DFT results

Within r2SCAN meta-GGA, Cd substituting for Sb in Zr10AlSnSb4 in I422 (12.5% Cd) is found to have a density of states within about 0.4 eV of the Fermi level of 0.702 states/eV per atom.

Within r2SCAN+rVV10, a neutral Va_Co center (site 2 of 6) in NbWMo2Co12 in #44 (32-atom cell, μi = μi(pure element)) (remark: doubtful: it includes the strain energy of another functional's geometry) is found to have a formation energy of 2.0 eV.

Within DFT-LDA, Cu6BiPS8 in #216 is found to have a computed band gap of 0.0 eV.

Within DFT (PBEsol), the (001) HfZrSn surface in #62 (13.6 Å thick film) is found to have a density of states within about 0.2 eV of the Fermi level of 0.964 states/eV per atom.

Within DFT (PBEsol), a Ti_Fe center in MgFe2O4 in #10 (1/8 substitution) is found to have a lattice constant a of 5.177 Å, a lattice constant b of 3.093 Å, a lattice constant c of 5.198 Å, a mean distance from the doped site to its 4 nearest neighbours of 1.833 Å and a change in volume per atom of 0.938 %.

A (10-10)-oriented film of SrMgGa4 (approximately 12 Å thick, indexed in the ordered unit cell, with Pb on the outermost Ga sites) was studied in r2SCAN meta-GGA, where its work function equals 4.0 eV.

the (110) Sc2IrPt surface in #123 (4.5 Å thick film) was studied in r2SCAN+SOC, where its work function equals 3.7 eV.

A Cu_Pd center in CaMg8Pd4 in #12 (1/8 substitution) was studied in HSE06 hybrid DFT, where its density of states within about 0.4 eV of the Fermi level equals 0.363 states/eV per atom.

Within HSEsol, the (110) In2GaAs3 surface in #20 (11.3 Å thick film) is found to have a computed smallest direct gap of 1.457 eV.

Within DFT (PBEsol), Ba3Al4 in #71 (remark: without LO-TO splitting) is found to have a highest zone-center phonon of 312 cm⁻¹.

Within MACE-MPA-0 (machine-learned potential), TaV2Mn3 in #123 is found to have a lowest optical phonon at the zone centre (negative if imaginary) of 94.36 cm⁻¹.

the (11-20) Co2Ni2InSb surface in #187 (8.5 Å thick film) was studied in PBEsol+DMFT (remark: not the ground state), where its computed band gap equals 0.0 eV.

Hf2TlC MAX phase was studied in DFT (PBEsol), where its density of states within about 0.2 eV of the Fermi level equals 0.259 states/eV per atom.

Within HSE06 hybrid DFT, the (010) surface of TaNbW6 in Imm2 (4.5 Å film) is found to have a work function of 4.7 eV.

A two-dimensional structure of Ga8Te3Se5 in #8 (1-layer slab) was studied in HISS (remark: doubtful), where its electron affinity equals 3.6 eV.

Within DFT (PBEsol), Zn2Al3 in #164 is found to have a lowest optical phonon at the zone centre (negative if imaginary) of 55.56 cm⁻¹.

FrLi2AgS2 in C2/m was studied in PBE0, where its median energy of the optical transitions equals 7.509 eV.

A Sb_Mg center in MgLaNO in #29 (1/8 substitution) was studied in HSE06 hybrid DFT, where its substitution energy equals 5.1 eV.

A Ge_Ta center in gamma-Ba4Ta2O9 in #176 (1/4 substitution) was studied in r2SCAN+D3(BJ), where its net spin moment of the cell equals 1 μB and its largest spin moment on one atom equals 0.230 μB.

A (100)-oriented film of Pd5Au7 (thickness ≈ 13 Å, indexed as {10-12} in the underlying hexagonal cell, Ag substituted for the outermost Au) was studied in HISS, where its computed band gap equals 0.0 eV.

the (100) BaCu2GaS4 surface in #121 (12.7 Å thick film) was studied in PET-OMAD-S (machine-learned potential), where its surface energy equals 0.4 J/m².

Within r2SCAN meta-GGA, the (100) SrCuMnGe2 surface in #119 (8.4 Å thick film) is found to have a computed band gap of 0.0 eV.

A neutral Mn vacancy (next to 4 As and 4 Mn) in Mn2FeAs in F-43m (32-atom cell) was studied in DFT (PBEsol) (remark: doubtful), where its density of states within about 0.4 eV of the Fermi level equals 0.712 states/eV per atom, its spin polarisation near the Fermi level equals 72.86 %, its net spin moment of the cell equals 23.02 μB and its largest spin moment on one atom equals 2.882 μB.

Within DFT (PBEsol), the (110) surface of SnAu in Pm-3m (14.8 Å film) is found to have a work function of 4.4 eV.

A Lu_Y center in YScSb2 in #166 (1/7 substitution) was studied in DFT (PBEsol), where its density of states within about 0.4 eV of the Fermi level equals 0.189 states/eV per atom.

A P_C center (site 2 of 3) in Hf4Zr3C3N4 in #8 (1/9 substitution) was studied in SOGGA11 (remark: doubtful: it includes the strain energy of another functional's geometry), where its substitution energy equals 1.5 eV.

Ra2VNbO6 in #139 was studied in HSE06 hybrid DFT (remark: not the ground state), where its largest spin moment on one atom equals 1.622 μB.

Within HSE06 hybrid DFT, Ba6Au3Sb2As in #71 is found to have a mean distance from As to its 8 nearest neighbours of 3.467 Å.

Within HSE06 hybrid DFT, La7Bi3N2 in #65 is found to have a density of states within about 0.4 eV of the Fermi level of 0.637 states/eV per atom.

Within HSE06 hybrid DFT, a Zn_Cd center in wurtzite CdSe (6.25% Zn-doped) is found to have a lattice constant a of 4.327 Å, a lattice constant c of 7.058 Å, a mean distance from the doped site to its 4 nearest neighbours of 2.498 Å and a change in volume per atom of -1.393 %.

A Sn_In center (next to 2 P and 2 Sb) in In5P2AsSb2 in #119 (1/25 substitution) was studied in HSE06 hybrid DFT, where its computed widest gap near the Fermi level equals 0.232 eV and its computed gap between filled and empty levels equals 0.000 eV.

In3Ga4P2As5 in Cm was studied in DD-RSH-CAM, where its computed band gap equals 1.1 eV.